With CHGNet 0.3.0 (machine-learned potential), we obtain for rock-salt YAs (Fm-3m, no. 225) (-2.25% strain along [001], no Poisson relaxation) a lowest zone-center optical phonon frequency (negative if imaginary) of 122.4 cm⁻¹.

Calculations on Sc2O2S (I4/mmm, no. 139) with MACE-MPA-0 (machine-learned potential) yield a lowest zone-center optical phonon frequency (negative if imaginary) of -38.51 cm⁻¹.

With SevenNet-l3i5+D3(BJ) (machine-learned potential), we obtain for In2SeS (R3m, no. 160) a lowest zone-center optical phonon frequency (negative if imaginary) of 32.04 cm⁻¹.

With DFT-PBE, we obtain for InGaAsSb (R3m) (+2.4% biaxial strain in the (0001) plane) a lowest zone-center optical phonon frequency (negative if imaginary) of 40.99 cm⁻¹.

With AM05, we obtain for ScBN2 (P3m1) a lowest zone-center optical phonon frequency (negative if imaginary) of 192.8 cm⁻¹.

Calculations on AgNa3O (Pm-3m, no. 221) (biaxially strained by -2.4% in the (001) plane, cell otherwise fixed) with MACE-MPA-0 (machine-learned potential) yield a lowest zone-center optical phonon frequency (negative if imaginary) of 79.63 cm⁻¹.

With DFT-PBEsol, we obtain for MoW2Si6 (C222, no. 21) a lowest zone-center optical phonon frequency (negative if imaginary) of 155.8 cm⁻¹.

Calculations on Na6SbBi (P-6m2, no. 187) with DFT-PBE yield a lowest zone-center optical phonon frequency (negative if imaginary) of 37.45 cm⁻¹.

Calculations on ferroelectric TaLiO3 (biaxial ε∥ = +1.2%, (0001) plane) with SevenNet-l3i5+D3(BJ) (machine-learned potential) yield a lowest zone-center optical phonon frequency (negative if imaginary) of 130.3 cm⁻¹.

With PET-MAD-S 1.6 (machine-learned potential), we obtain for Al2PSb (R3m, no. 160) (biaxial ε∥ = +0.8%, (0001) plane) a lowest zone-center optical phonon frequency (negative if imaginary) of 74.98 cm⁻¹.

Calculations on Pd3In2 (R-3m) with PET-OMat-S (machine-learned potential) yield a lowest zone-center optical phonon frequency (negative if imaginary) of 57.77 cm⁻¹.

With SevenNet-0 (machine-learned potential), we obtain for Ga2Cs2SO3 (R-3m, no. 166) a lowest zone-center optical phonon frequency (negative if imaginary) of -153.8 cm⁻¹.

Calculations on TiHfO4 (I-4m2, no. 119) (biaxial ε∥ = -1.2%, (001) plane) with DFT-PBEsol yield a lowest zone-center optical phonon frequency (negative if imaginary) of 28.35 cm⁻¹, an ε∞ (isotropic average) of 5.376, a directionally averaged long-wavelength refractive index of 2.319 and a birefringence (ne − no) of -0.146. In experiments on TiHfO4 (orthorhombic, Pbcn), the refractive index is 2.08 (film, at 550 nm, as deposited, XPS Hf:Ti 0.48:0.52).

With DFT-PBEsol, we obtain for RbCsGe2I6 (Pm, no. 6) a lowest zone-center optical phonon frequency (negative if imaginary) of 21.47 cm⁻¹.

Calculations on Al3HfCo4 (Im-3m, no. 229) with PET-OMat-S (machine-learned potential) yield a lowest zone-center optical phonon frequency (negative if imaginary) of 137.3 cm⁻¹.

Calculations on ZrSSe (C2/m, no. 12) (+1.5% strain along [010], no Poisson relaxation) with PBE+D3(BJ) yield a lowest zone-center optical phonon frequency (negative if imaginary) of 64.96 cm⁻¹.

With PET-OMat-S (machine-learned potential), we obtain for Al7Co (P-6m2, no. 187) a lowest zone-center optical phonon frequency (negative if imaginary) of 22.47 cm⁻¹.

With DFT-PBEsol, we obtain for Th2BiN2 (I4/mmm) (at 2 GPa) a lowest zone-center optical phonon frequency (negative if imaginary) of 62.21 cm⁻¹.

Calculations on beta-GaS (P63/mmc) (-2.25% biaxial strain in the (0001) plane) with MACE-MPA-0+D3(BJ) (machine-learned potential) yield a lowest zone-center optical phonon frequency (negative if imaginary) of 24.23 cm⁻¹.

Calculations on θ-Al2O3 (shear strain of +3.38% between the [001] and [010] directions) with DFT-PBE yield a lowest zone-center optical phonon frequency (negative if imaginary) of 184.6 cm⁻¹.

Calculations on ScLiZr2O6 (I-42m) with SevenNet-l3i5 (machine-learned potential) yield a lowest zone-center optical phonon frequency (negative if imaginary) of -236.4 cm⁻¹.

With r²SCAN+rVV10, we obtain for 1T-PtS2 a lowest zone-center optical phonon frequency (negative if imaginary) of 304.5 cm⁻¹.

Calculations on zinc-blende SnGe (biaxial ε∥ = +3%, (001) plane) with DFT (LDA) yield a lowest zone-center optical phonon frequency (negative if imaginary) of 226.9 cm⁻¹.

With AM05, we obtain for half-Heusler NiScSb a lowest zone-center optical phonon frequency (negative if imaginary) of 214.9 cm⁻¹.

With PET-OMat-S (machine-learned potential), we obtain for Co3PdNi3 (R3) a lowest zone-center optical phonon frequency (negative if imaginary) of 145.1 cm⁻¹.

With rev-vdW-DF2, we obtain for Sn3CdO4 (P4mm, no. 99) a lowest zone-center optical phonon frequency (negative if imaginary) of 20.42 cm⁻¹.

With EAM (force field), we obtain for Ni2PtFe (Pmm2, no. 25) a lowest zone-center optical phonon frequency (negative if imaginary) of 93.82 cm⁻¹.

Calculations on V3Zn (Pmm2) with SevenNet-l3i5 (machine-learned potential) (remark: doubtful: it relaxed to a cell whose proportions differ from the given one's by over 8%) yield a lowest zone-center optical phonon frequency (negative if imaginary) of -92.44 cm⁻¹.

Calculations on a 2D sheet of NiO (-1% in-plane biaxial strain) with DFT-PBE (remark: doubtful) yield a lowest zone-center optical phonon frequency (negative if imaginary) of 206.3 cm⁻¹.

Calculations on rutile SnO2 (P42/mnm) (+3.6% biaxial strain in the (001) plane) with rigid-ion Morse (force field) yield a lowest zone-center optical phonon frequency (negative if imaginary) of 163.8 cm⁻¹.

Calculations on FeB-type TiSi (Pnma, no. 62) with DFT-PBEsol yield a lowest zone-center optical phonon frequency (negative if imaginary) of 170.8 cm⁻¹.

Calculations on Zn3Cd2SeTe4 (Imm2, no. 44) with Stillinger-Weber (force field) yield a lowest zone-center optical phonon frequency (negative if imaginary) of 43.81 cm⁻¹.